Formula & Symmetry & System & Functional & Result \\
\hline
monoclinic Ba2Sn3O8 & #12 & (001) biaxial strain, ε = -0.75% & DFT (r2SCAN) & lowest optical phonon frequency at Γ (imaginary shown as negative) 92.80 cm^-1 \\
Al6PAs5 & P3m1 & - & PET-MAD-S 1.6+D3(BJ) (machine-learned potential) & lowest optical phonon frequency at Γ (imaginary shown as negative) 46.24 cm^-1; directionally averaged lattice thermal conductivity κ_L at 300 K 61.31 W m⁻¹ K⁻¹; lattice thermal conductivity perpendicular to the c axis at 300 K 71.09 W m⁻¹ K⁻¹; c-axis lattice thermal conductivity at 300 K 41.76 W m⁻¹ K⁻¹; mean phonon thermal conductivity κ_ph at 300 K, excluding phonon-isotope scattering 61.31 W m⁻¹ K⁻¹ \\
rhombohedral Cd3SnS3Te & #160 & - & DFT (r2SCAN) & lowest optical phonon frequency at Γ (imaginary shown as negative) 47.06 cm^-1 \\
rhombohedral Ba2NiZn & #160 & - & DFT-PBEsol & lowest optical phonon frequency at Γ (imaginary shown as negative) 41.31 cm^-1 \\
orthorhombic Ta2O5 & #65 & external pressure of 9 GPa & DFT (r2SCAN) & lowest optical phonon frequency at Γ (imaginary shown as negative) -49.13 cm^-1 \\
monoclinic Y2Ag2Se3S & #8 & - & DFT-PBEsol & lowest optical phonon frequency at Γ (imaginary shown as negative) 52.94 cm^-1; mean electronic dielectric constant ε_∞ 8.385; static refractive index n(0) averaged over directions 2.896 \\
L12 Mn3Ge & - & (001) biaxial strain, ε = +1% & DFT-PBEsol & lowest optical phonon frequency at Γ (imaginary shown as negative) 185.2 cm^-1 \\
tetragonal ZrTe & #129 & (001) biaxial strain, ε = -2.4% & vdW-DF3-opt1 & lowest optical phonon frequency at Γ (imaginary shown as negative) 76.58 cm^-1 \\
monoclinic LaAlSeS & #6 & (001) biaxial strain, ε = -1.6% & DFT (r2SCAN) & lowest optical phonon frequency at Γ (imaginary shown as negative) 123.4 cm^-1 \\
tetragonal HfV2N & #129 & - & DFT-PBEsol & lowest optical phonon frequency at Γ (imaginary shown as negative) 88.79 cm^-1 \\
hexagonal ScAlCO & #186 & - & DFT-PBEsol & lowest optical phonon frequency at Γ (imaginary shown as negative) 121.4 cm^-1; directionally averaged lattice thermal conductivity κ_L at 300 K 25.80 W m⁻¹ K⁻¹; lattice thermal conductivity perpendicular to the c axis at 300 K 27.49 W m⁻¹ K⁻¹; c-axis lattice thermal conductivity at 300 K 22.43 W m⁻¹ K⁻¹; mean phonon thermal conductivity κ_ph at 300 K, excluding phonon-isotope scattering 25.82 W m⁻¹ K⁻¹ \\
hexagonal IrB & #194 & - & DFT (r2SCAN) & lowest optical phonon frequency at Γ (imaginary shown as negative) 159.6 cm^-1 \\
tetragonal MgRh2CuB & #123 & - & DFT-PBEsol & lowest optical phonon frequency at Γ (imaginary shown as negative) 71.73 cm^-1; phonon-limited in-plane resistivity ρ_ab at 300 K 25.01 uOhm cm; c-axis electron-phonon resistivity at 300 K 16.10 uOhm cm; EPC constant λ 0.120; conduction-electron mean free path at 300 K 30.79 nm \\
orthorhombic TaNbSiGe & #25 & - & HSE03 & lowest optical phonon frequency at Γ (imaginary shown as negative) 131.6 cm^-1 \\
cubic Ca3Cd & #221 & - & DFT-PBEsol & lowest optical phonon frequency at Γ (imaginary shown as negative) 66.83 cm^-1 \\
orthorhombic SnSiC & #44 & in the unit cell of GeSiC & DFT (r2SCAN) & lowest optical phonon frequency at Γ (imaginary shown as negative) 57.07 cm^-1 \\